DFT results

VScP [P4/nmm, no. 129]; r2SCAN meta-GGA; total magnetic moment per atom 0.00 μB/atom
NpO2(NO3)2·3H2O [P-1, no. 2]; r2SCAN+rVV10; total magnetic moment per atom 0.05 μB/atom